Simulation summary

Task: estimate the r2SCAN+rVV10 result for a substrate-free ZrO$_{2}$ film 8 cation layers thick, cut parallel to the (101) plane of the non-polar Pbcn crystal (2 adsorbed H$_{2}$O per face per 41 Å² surface unit cell, indices based on a 5.0 × 5.6 × 5.2 Å unit cell) (remark: not checked against measurements).
Answer: energy of the crystal that it was cut from relative to the bulk monoclinic (P21/c) phase 142.5 meV per cation

Q: What does B2GP-PLYP-D3(BJ)//ωB97X-D3(BJ) give for gaseous IrS3 (name: iridium trisulfide) (remark: not checked against measurements)?
A: The vertical electron affinity is 3.32 eV, the adiabatic electron affinity is 3.44 eV and the anion vertical detachment energy is 3.53 eV.

Task: estimate the harmonic transition-state theory on rev-vdW-DF2 result for the dissociation of adsorbed CH$_{2}$CCHC(CH$_{2}$)O into adsorbed CH$_{2}$CCHCCH$_{2}$ and O on Mo(111) (remark: this method missed its lab check on barriers).
Answer: log10 of the forward rate constant in s⁻¹ (200 °C) 4.3, log10 of the forward rate constant in s⁻¹ (300 °C) 5.9, log10 of the forward rate constant in s⁻¹ (400 °C) 7.0 and log10 of the backward rate constant in s⁻¹ (300 °C, per site at unit coverages) 0.2

Q: What does ωB97M-V//r2SCAN+rVV10 give for the reaction O-H* + Mo(NtBu)2(NMe2)2 → O-Mo(NtBu)2(NMe2)* + HNMe2 (Mo(NtBu)2(NMe2)2 = bis(tert-butylimido)bis(dimethylamido)molybdenum) at a full inhibitor layer of trimethoxy(propyl)silane (bound by Si(nPr)(OMe)3 + H* → SiC5H13O2* + CH4O; 2.8 per nm²), less one molecule per cell, on amorphous SiO2 with 4.1 OH per nm² (1.45 nm² cell) (remark: not checked against measurements; one patch of a glass that a learned potential made; the slab has a lower form)?
A: The transition-state energy (relative to the separated reactants) is -0.40 eV, the activation barrier (from the adsorbed state) is 0.69 eV, the reaction energy (from the separated reactants to the adsorbed products) is -1.18 eV and the reaction energy (from the separated reactants to the separated products) is -0.04 eV.

Q: What does ωB97M-V//ωB97X-D3(BJ) give for the gas-phase electron-impact dissociative ionization GeH$_{2}$F$_{2}$ + e⁻ → F⁺ + GeH$_{2}$F + 2e⁻ (remark: not checked against measurements)?
A: The thermochemical threshold energy at 0 K is 22.91 eV.

Q: What does r2SCAN+rVV10//rev-vdW-DF2 give for surface-bound CH$_{3}$O on the Al-terminated (001) plane of theta-phase CuAl$_{2}$ (supercell area of 1.46 nm²) (remark: not checked against measurements)?
A: The mean formation energy per adsorbate (0.7 per nm², against CH4(g), H2O(g) and H2(g)) is -0.57 eV and the mean formation energy per adsorbate (2.7 per nm², against CH4(g), H2O(g) and H2(g)) is -0.47 eV.

Q: What does a collision-limit estimate on r2SCAN-D4//PBE0-D3(BJ) with Lindemann falloff give for the gas-phase reaction SiO → O + Si (remark: not checked against measurements)?
A: The log10 of an upper bound on the rate constant in s⁻¹ (300 °C, in 100 Pa of N2) is -63.7.

Task: estimate the HSE06 on r2SCAN geometries result for an O atom (bonded to 1 In and 3 Ga; 2.87 Å from the defect) at interstitial H (charge -1; as H on metal; nearest metals In at 1.9 Å, In at 1.9 Å, Ga at 2.7 Å, Ga at 2.8 Å and Ga at 3.3 Å) in amorphous InGaO_x (In/Ga = 1/2) (remark: such values missed their lab check; a learned potential made the glass; usually not the lowest form at this charge).
Answer: quadrupole coupling C_Q of ¹⁷O 3.55 MHz

Q: What does HSE06-D3(BJ)//r2SCAN+rVV10 give for the reaction MoCl5 → MoCl4* + Cl* at a full inhibitor layer of butanethiol (bound by BuSH → C4H9S* + H*; 0.8 per nm²) on pristine amorphous HfO$_{2}$ (surface cell area 1.19 nm²) (remark: not checked against measurements; one patch of a glass that a learned potential made)?
A: The reaction energy (from the separated reactants to the adsorbed products) is -3.30 eV.

Task: estimate the r2SCAN+rVV10 on r2SCAN geometries result for the recoil ejection of Cl from the surface of H-passivated Si(111) (initially one H per top-layer Si) with HCl added at a coverage of 0.9 nm⁻² (T = 0 K, cell area A = 1.15 nm², outward recoil ⊥ surface, Cl bound to 1 surface Si, height −0.15 Å relative to the topmost atom) (remark: the same calculation in r2SCAN missed its lab check on differences between elements' cohesive energies).
Answer: frozen-atom removal energy (to take neutral Cl far away with every atom frozen) 4.27 eV

Task: estimate the ωB97M-V/SMD//B3LYP-D4 result for aqueous GaCl2(H2O)-SbH2 (before any attack on the bond shown by the dash).
Answer: Ga-Sb Wiberg bond order (bond to the leaving group) 1, intrinsic atomic orbital charge on the central Ga 0.66 e, intrinsic atomic orbital charge on the leaving Sb 0.21 e, HOMO energy -8.748 eV and LUMO energy (may be a diffuse state) 0.422 eV

Task: estimate the PBEsol on HSE06 geometries result for a Cu dopant on a Zn site next to a Zn vacancy in wurtzite ZnO (charge -1, spin 1, about Cs symmetry, nucleus: O with 1 Cu at 1.91 Å and 3 Zn at 2.01 to 2.03 Å, 1.91 Å from the atom with the most spin, mean of 2 alike).
Answer: isotropic ¹⁷O hyperfine coupling a -17.6 MHz, axial ¹⁷O hyperfine coupling b (A∥ = a + 2b) -12.5 MHz, quadrupole coupling eQVzz/h of ¹⁷O -2.65 MHz and net spin on the atom (in its Voronoi cell) 0.171 electrons

Q: What does r2SCAN with a full core hole give for an O atom (neighbours In at 2.02 Å (which has 5 O), In at 2.05 Å (5 O), In at 2.17 Å (5 O); 2.24 Å from the defect) at an O vacancy (charge +2; the missing O was bonded to 3 In; nearest metals In at 2.3 Å, In at 2.6 Å, In at 2.7 Å, Ga at 2.8 Å and Ga at 3.1 Å) in amorphous InGaZnO4 (cooled at 3 K/ps) (1 eV broadening, energy scale calibrated to ZnO's measured peak) (remark: not checked against measurements; a learned potential made the glass)?
A: The peak cross-section of the O K-edge absorption (1st of 3 peaks) is 0.87 Mb, the peak cross-section of the O K-edge absorption (2nd of 3 peaks) is 0.72 Mb and the peak cross-section of the O K-edge absorption (3rd of 3 peaks) is 0.72 Mb.

Q: What does HSE06 ΔSCF on r2SCAN+rVV10 geometries give for a Cl atom (in Cl3Hf; bonded to Hf; accepting an H bond from O; one of 3 alike) of reacted HfCl4 (split into Cl3Hf (on O) and Cl (with no bond to the surface)) on AlN(0001) with three OH and one H$_{2}$O per four outermost Al atoms, one on each (coverage 1.00 × 10¹⁴ cm⁻²) (remark: not checked against measurements; the slab has an unscreened polarization field; the surface is metastable, as it has a lower form; other products may be lower)?
A: The core-level Cl 2p3/2 binding-energy shift (relative to Cl bonded to Hf in gaseous HfCl4) is -2.99 eV.

Q: What does TASK on r2SCAN geometries give for the P-4m2 phase of Si$_{3}$Ge with indium substituted for 2.08% of its germanium atoms (2.5×10²⁰ dopants per cm³) (periodically doped ordered alloy, neutral impurities, r2SCAN cell parameters from before doping, excluding SOC) (remark: not checked against measurements)?
A: The shift of the valence band edge on doping (aligned at the host's cores) is 0.106 eV, the spectral weight kept by the valence band edge is 82 %, the share of the valence band edge on In is 5.1 %, the shift of the conduction band edge on doping (aligned at the host's cores) is 0.023 eV, the spectral weight kept by the conduction band edge is 99 % and the share of the conduction band edge on In is 0.8 %.

Task: estimate the DFT (r2SCAN) result for B-doped InGaZnO$_{4}$ (R3m, 25% of Ga sites substituted, 3.1×10²¹ cm⁻³) (crystal with Ga and Zn in separate layers, periodic array of neutral dopants, at the undoped r2SCAN lattice, site symmetry 3m, no spin-orbit coupling) (remark: not checked against measurements).
Answer: number of free carriers per dopant in the host's bands 0.00

Q: What does r2SCAN + Boltzmann transport with electron-phonon scattering give for HfGe$_{2}$ [Cmcm, #63] (lattice parameters ordered b > a > c) (remark: this method missed its lab check on Hall coefficients for a constant mean free path; so anisotropic that a polycrystal's value can lie far from the mean)?
A: The ordinary weak-field Hall coefficient at 295 K (negative if electron-like) (field along a) is -25.9 ×10⁻¹⁰ m³/C, the ordinary weak-field Hall coefficient at 295 K (negative if electron-like) (field along b) is -4.93 ×10⁻¹⁰ m³/C, the ordinary weak-field Hall coefficient at 295 K (negative if electron-like) (field along c) is -29.5 ×10⁻¹⁰ m³/C, the ordinary weak-field Hall coefficient at 295 K (negative if electron-like) (averaged over directions) is -20.1 ×10⁻¹⁰ m³/C and the phonon-limited Hall mobility at 295 K (from the means over directions) is 79 cm²/(V s).

Q: What does rev-vdW-DF2 give for SiHCl$_{3}$ adsorbed on the (131) surface of C54-phase TiSi$_{2}$ with mixed Si/Ti termination (lattice parameters a < b < c)?
A: The shortest bond from adsorbate Cl to surface Ti is 2.65 Å, the longest Cl-Si bond length within the adsorbate is 2.10 Å and the Si-H bond length within the adsorbate is 1.48 Å.

Q: What does PBEsol + defect scattering theory give for a Fe dopant on a Ru site in AlRu [Pm$\bar{3}$m, #221] (remark: not checked against measurements)?
A: The residual resistivity in the dilute limit is 3.25 μΩ cm per at.%.

Q: What does a mean-field microkinetic model on r2SCAN+rVV10//rev-vdW-DF2 (worse than guessing on published processes) give for thermal ALD of Mo3Si on Si-terminated Mo3Si(110) from MoO2Cl2, then Si3H8 (doses: 10 Pa for 2 s then 100 Pa for 10 s, with 5 s purges) (remark: this model missed its lab check; some by-products' volatility is assumed; saturation is unsure, as dense layers rebuild the surface; no growth of Mo3Si, with solid SiO2 favoured; that may be false, as this functional puts deposition too far uphill; not yet steady)?
A: The net Mo growth per cycle (100 °C) is 0.00 atoms/nm² and the net Si growth per cycle (100 °C) is 0.0095 atoms/nm².

Task: estimate the ωB97M-V/SMD//B3LYP-D4 result for aqueous Si–N bond cleavage in Si(NH$_{2}$)$_{2}$F-N(SiH$_{3}$)$_{2}$ (Si3N4 cluster model) by H2O with the assistance of H$_{3}$PO$_{4}$ (plus 3 explicit H2O, etchant conc. 1 M, proceeding associatively) (remark: this method missed its lab check).
Answer: electronic energy of the sixth intermediate relative to the separated reactants (adduct) -149.2 kJ/mol, electronic energy of the seventh transition state relative to the separated reactants (Si-N breaks) -121.8 kJ/mol and electronic energy of the product complex relative to the separated reactants -169.0 kJ/mol

Task: estimate the ωB97M-V/SMD//B3LYP-D4 with no outer waters result for the displacement of H$_{2}$O from [Co(H$_{2}$O)$_{6}$]³⁺ by C$_{3}$H$_{4}$N$_{2}$ to form [Co(C$_{3}$H$_{4}$N$_{2}$)(H$_{2}$O)$_{5}$]³⁺ in aqueous solution (ligand, in any protonation state: imidazole) (remark: this method missed its lab check; the method's mean absolute error on like measurements is 8.1 log units; a ligand is largely a radical, so the oxidation state is only formal; a species may have a lower form).
Answer: log10 of the binding constant at 25 °C 13.2 and standard Gibbs energy of reaction at 25 °C -75.2 kJ/mol

Task: estimate the PBE0-D3(BJ)//ωB97X-D3(BJ) result for the gas-phase formation of Zr(C$_{2}$H$_{5}$)Cl$_{3}$ and Zn(C$_{2}$H$_{5}$)Cl from ZrCl$_{4}$ and Zn(C$_{2}$H$_{5}$)$_{2}$ via ligand exchange (remark: not checked against measurements).
Answer: reaction enthalpy at 298 K 17.9 kJ/mol

Q: What does r2SCAN+rVV10 give for barium-doped HfO$_{2}$, monoclinic P21/c polymorph, 3.12% cation-site substitution, 1.56% of O sites vacant as compensation (film constrained in plane to the (111) net of the polar phase, biaxially strained by 0%, own lowest-energy orientation, alloy modeled by one Hf$_{31}$BaO$_{63}$ SQS) (remark: the monoclinic phase is strongly distorted)?
A: The mean Bader charge of Ba is 1.54 e, the mean Bader charge of Hf is 2.72 e and the mean Bader charge of O is -1.37 e.